Q: What does B3LYP give for BaSiP2O8 [C2/m]?
A: The calculated band gap is 7.70 eV.

Q: What does DFT-HSE06 give for Pd3AuInSn [P3m1]?
A: The formation energy is -0.61 eV per atom.

Task: estimate the DFT-PBEsol result for Sr2SeF2 [I4/mmm] (remark: doubtful).
Answer: hole mass (harmonic mean over directions) 0.828 m_e

Task: estimate the rMS-RPBEl result for Y2AsBi [P4/nmm].
Answer: volume 32.3 Å³ per atom

Task: estimate the DFT-HSE06 result for InGa5PSb5 [P3m1].
Answer: formation energy -0.21 eV per atom

Task: estimate the DFT-r2SCAN result for Pb3SeTe2 [Immm] (biaxial ε_∥ = +1%, (001) plane).
Answer: energy relative to the unstrained cell 1.760 meV/atom and mean in-plane stress, positive in tension 0.836 GPa

Task: estimate the DFT (LDA) result for Zn2HgAsI3 [Pm].
Answer: volume 31.7 Å³ per atom

Q: What does DFT-HSE06 give for Ge2ScSbSe5 [R3m]?
A: The calculated band gap is 0.21 eV.

Q: What does DFT-PBEsol give for MgPb2Sn2S5 [R3m]?
A: The lowest optical phonon at the zone centre (negative if imaginary) is 36.57 cm⁻¹.

Q: What does DFT-PBEsol give for HfZr2GeO8 [C2/m]?
A: The formation energy is -3.05 eV per atom.

Task: estimate the HSEsol result for Fe2Co2PtNi [P4/mmm].
Answer: calculated band gap 0.00 eV

Q: What does DFT-PBEsol give for Ir2CoNi [C2/m] ([100] axis strained uniaxially by +0.75%)?
A: The net magnetic moment is 0.58 μB per atom.

Task: estimate the HSE06+D3(BJ) result for hexagonal Sb2Te [P-3m1].
Answer: calculated band gap 0.00 eV

Task: estimate the DFT-HSE06 result for BaPdSnSi2 [I4mm].
Answer: bulk modulus 75 GPa

Q: What does PET-OMat-S (machine-learned potential) give for HfVB4 [Pmmm] (1 + 1 superlattice)?
A: The formation energy is -0.81 eV per atom.

Q: What does DFT-r2SCAN give for BaSrMgAs2 [Cmc21] (at 1.5 GPa)?
A: The static dielectric constant is 14.6.

Q: What does DFT-HSE06 give for CrB-type VB (biaxial ε_∥ = -1.2%, (100) plane)?
A: The lowest optical phonon at the zone centre (negative if imaginary) is 273.8 cm⁻¹.

Q: What does DFT-HSE06 give for TiCuGe [P4/nmm] (at the lattice parameters of ZrCuGe)?
A: The density of states within about 0.2 eV of the Fermi level is 0.427 states/eV per atom.

Q: What does DFT (LDA) give for NbMo2CN2 [Amm2]?
A: The density of states within about 0.2 eV of the Fermi level is 0.333 states/eV per atom.

Q: What does DFT (LDA) give for ZrHgTe2 [R-3m]?
A: The density of states within about 0.2 eV of the Fermi level is 0.239 states/eV per atom and the mean Fermi velocity is 4.240 10⁵ m/s.

Task: estimate the DFT-HSE06 result for Mo3WO12 [Cm].
Answer: density 4.923 g/cm³, mean distance to the nearest neighbour 1.740 Å, lattice constant a 10.66 Å, lattice constant b 10.65 Å, lattice constant c 3.943 Å and β of the conventional cell 90.06 °

Q: What does DFT-PBEsol give for Mg2AuCu [P4/mmm]?
A: The volume is 16.2 Å³ per atom.

Q: What does optB86b-vdW give for Ni4CuAgAl6 [C2/m] (remark: doubtful: it includes the strain energy of another functional's geometry)?
A: The formation energy is -0.46 eV per atom.

Task: estimate the DFT-r2SCAN result for SrPtH4 [Immm].
Answer: static dielectric constant 11.4

Q: What does DFT-PBEsol give for Cu2ZnSnSeTe3 [Cm] (biaxial ε_∥ = +3%, (001) plane) (remark: without LO-TO splitting)?
A: The highest zone-center phonon frequency is 193 cm⁻¹.

Q: What does HSE12s give for Z phase (TaCrN)?
A: The bulk modulus is 342 GPa.

Task: estimate the DFT-PBEsol result for BeZnGe2As4 [I-42m].
Answer: lowest optical phonon at the zone centre (negative if imaginary) 78.26 cm⁻¹, mean lattice thermal conductivity at 300 K 26.71 W/(m K), lattice thermal conductivity across the c axis at 300 K 28.05 W/(m K), lattice thermal conductivity along the c axis at 300 K 24.01 W/(m K) and mean lattice thermal conductivity at 300 K with a single isotope of each element 27.96 W/(m K)

Q: What does DFT-r2SCAN give for Cu2S [Pn-3m] (remark: without LO-TO splitting)?
A: The highest zone-center phonon frequency is 434 cm⁻¹.

Q: What does DFT-PBEsol give for MgCdZnO3 [P3m1] (biaxial ε_∥ = -0.5%, (0001) plane)?
A: The volume is 13.1 Å³ per atom.

Task: estimate the MACE-MPA-0 (machine-learned potential) result for La3SbBi2 [P-3m1].
Answer: elastic constant C44 40.52 GPa, Poisson's ratio (Hill average) 0.237, longitudinal speed of sound in a polycrystal 3.505 km/s, transverse speed of sound in a polycrystal 2.056 km/s and elastic Debye temperature 204.5 K

Task: estimate the PET-OMat-S (machine-learned potential) result for Ag2CuSn [Pmmm].
Answer: formation energy 0.06 eV per atom

Task: estimate the DFT-r2SCAN result for Sn3Si3Ge2 [Cm].
Answer: mean distance from Si to its 4 nearest neighbours 2.561 Å and mean distance from Sn to its 4 nearest neighbours 2.598 Å